DFT results

r2SCAN meta-GGA predicts that tungsten disilicide (112) (#139) (C11b structure, 15.7 Å slab, relaxed in the 1×1 cell, cut between atomic planes 0.67 Å apart, with Si outermost on both sides, for the outermost Si atom) has an outward relaxation relative to the bulk-terminated position of 0.12 angstrom, a magnitude of the lateral shift from the unrelaxed bulk position of 0.42 angstrom, a Bader charge of -0.15 e and a closest Si–Si separation of 2.332 angstrom.

DFT (PBEsol) gives the close-packed A-step edge (square microfacet) on the (111) face of copper (#225) (unreconstructed, one layer high, from the vicinal (557) surface with terraces 12.4 Å wide, for the Cu atom with 7 neighbours within 3.03 Å) a displacement Δz from the ideal bulk site along the outward normal of the vicinal surface of -0.13 angstrom, a mean bond strain with respect to the bulk crystal of -1.8 % and an occupied d-band center relative to the Fermi level of -2.42 eV.

DFT (PBEsol) gives the surface step with line direction [1-10] on the (110) plane of tantalum (#229) (unreconstructed, one layer high, from the vicinal (3 3 -2) surface with terraces 4.9 Å wide, for the Ta atom with 13 neighbours within 3.41 Å) a displacement Δz from the ideal bulk site along the outward normal of the vicinal surface of 0.10 angstrom, a mean bond strain with respect to the bulk crystal of -0.5 % and an occupied d-band center relative to the Fermi level of -1.79 eV.

r2SCAN meta-GGA predicts that magnesium fluoride (101) (#136) (rutile-type structure, 17.7 Å slab, relaxed in the 1×1 cell, cut between atomic planes 1.00 Å apart, with F outermost on both sides, for the F atom 1.43 Å below the outermost atom) has an outward relaxation relative to the bulk-terminated position of 0.06 angstrom, a magnitude of the lateral shift from the unrelaxed bulk position of 0.03 angstrom, a Bader charge of -0.87 e and a minimum F-Mg distance of 2.012 angstrom.